Calculated properties

Within r2SCAN, SrCaFeNbO6 [C2/c] is found to have a volume of 12 Å³ per atom.
Within r2SCAN, Al4Si13O32 [P1] is found to have a magnetic moment of 0.0 μB per atom.
Within r2SCAN+rVV10, GeRu2O7 [Pnna] is found to have a formation energy of -1.3 eV per atom.
MgTi(BO3)2 [R-3] was studied in AFQMC on cohesion (against r2SCAN), where its correction by AFQMC to the cohesive energy equals -0.10 eV per atom.
Within r2SCAN+U, K2V3O8 [P4bm] is found to have a bulk modulus of 42 GPa.
intermetallic NbIn5Al [P4/mbm] was studied in r2SCAN, where its formation energy equals 0.1 eV per atom.
Eu3Hf3Sb4 [C2/m] was studied in r2SCAN (remark: the magnetic order is undecided), where its magnetic moment equals 2.2 μB per atom.
potassium nickel phosphide (K2NiP) [P-3m1] was studied in a learned potential, on a structure that the potential relaxed and DFT didn't, where its volume by a learned potential, on a structure that it relaxed and DFT didn't equals 27.98 Å³ per atom, its formation energy by a learned potential, on a structure that it relaxed and DFT didn't equals -0.319 eV per atom and its energy above rivals by a learned potential, on a structure that it relaxed and DFT didn't equals 43 meV per atom.